Calculated properties

Compound, Symmetry, Case, Method, Remark, Result
CaP2O6, C2/m, -, LDA, -, reciprocal of the direction-averaged inverse hole effective mass 1.982 m_e
Li₃ReO₄, "I-42m, #121", -, PBEsol, doubtful, ⟨ε∞⟩ 6.528; directionally averaged long-wavelength refractive index 2.555
ordered Si₀.₅Ge₀.₅, "P2₁, #4", uniaxially strained by -2% along [100], PBEsol, -, lowest optical phonon frequency at Γ (imaginary shown as negative) 61.65 cm^-1; ⟨ε∞⟩ 28.81; directionally averaged long-wavelength refractive index 5.368
ZrPtSe₂Te₂, "P3m1, #156", -, r²SCAN+rVV10, -, lowest optical phonon frequency at Γ (imaginary shown as negative) 26.92 cm^-1
B1 InN, -, uniaxially strained by +0.5% along [111], TM, -, N(E) within ~0.2 eV of EF 0.019 states/eV per atom; strain energy 0.226 meV/atom; applied uniaxial stress (σ > 0 for tension) 1.399 GPa
Ru₃Al₅, "Amm2, #38", -, HSE06, -, N(E) within ~0.2 eV of EF 0.449 states/eV per atom
GaB₂N₂P, "I-4m2, #119", "biaxial ε∥ = -1%, (110) plane", r2SCAN, -, relative change in the (110) interplanar spacing 0.681 %
FeB-type MnB, Pnma, "+2% biaxial strain in the (100) plane, other dimensions held", PBEsol+DMFT, -, largest long-lived d-shell local moment in the paramagnetic state 1.418 Bohr magnetons; highest instantaneous on-site magnetic moment of the d electrons 2.335 Bohr magnetons; quasiparticle mass renormalization 3.473